DFT results

PET-MAD-S 1.6 (machine-learned potential) run on KYPo2 (P63/mmc) (remark: without LO-TO splitting) finished: highest Γ-point phonon frequency = 173 cm^-1
DFT (LDA) run on WSSe (P-6m2, #187), [1-100]–[0001] shear strain: +3.6% finished: strain energy per atom = 1.525 meV per atom, τ_shear = 0.710 GPa
LDA+SOC run on MnGa4 (Im-3m, #229), under an applied pressure of 2 GPa finished: total magnetic moment per atom = 0.00 Bohr magnetons per atom
BEEF-vdW run on Zr2Te3SeCl4 (Cm), +3% shear strain between [100] and [010] finished: strain energy per atom = 1.827 meV per atom, τ_shear = 0.639 GPa
BLYP run on BaLuO6I (P312, #149), (0001) in-plane biaxial strain of +2% finished: strain energy per atom = 7.693 meV per atom, direction-averaged in-plane stress σip (positive for tension) = 3.400 GPa
LDA+SOC run on PdMn7 (Fm-3m) finished: total magnetic moment per atom = 2.57 Bohr magnetons per atom
DFT-r2SCAN run on In2Ga2AlSb5 (R3m, #160) (remark: without LO-TO splitting) finished: highest Γ-point phonon frequency = 316 cm^-1
PBEsol+D3(BJ) run on MgCd4SeS4 (I-4, #82) (remark: doubtful: it includes the strain energy of another functional's geometry) finished: enthalpy of mixing ΔH_mix from the I-4 end members MgCd4S5 and MgCd4Se5 = -3.086 meV per atom
DFT-r2SCAN run on In2GaAs3 (Cmc21, #36) finished: density = 5.474 g/cm^3, average distance from each atom to its closest neighbor = 2.546 Å, lattice constant a = 4.199 Å, lattice constant b = 21.90 Å, lattice parameter c = 6.914 Å, average As-site bond length (4 nearest neighbors) = 2.584 Å
r2SCAN+D3(BJ) run on TiPt2S3Se3 (P3m1, #156), (0001) in-plane biaxial strain of -4.5% (remark: without LO-TO splitting) finished: highest Γ-point phonon frequency = 383 cm^-1
HISS run on InGaSe2I2 (Cm, #8), (010) in-plane biaxial strain of -0.75% finished: calculated band-gap energy = 2.40 eV
EAM (force field) run on MgZr3 (I4/mmm), +1.5% biaxial strain in the (001) plane, other dimensions held finished: strain energy per atom = 7.085 meV per atom, direction-averaged in-plane stress σip (positive for tension) = 3.155 GPa
DFT-PBEsol run on Na2In3Br5 (C2/m) finished: mean electronic dielectric constant ε∞ = 5.157, n∞ (orientational average) = 2.271
DFT-PBEsol run on Rb3TeF (Pm-3m, #221) (remark: without LO-TO splitting) finished: highest Γ-point phonon frequency = 188 cm^-1
DFT-PBEsol run on SiGe (P-6m2, #187) finished: compression modulus = 81 GPa
DFT-r2SCAN run on Fe4Ir (I4/m, #87), +3% axial strain along [110] at fixed cross-section finished: total magnetic moment per atom = 2.44 Bohr magnetons per atom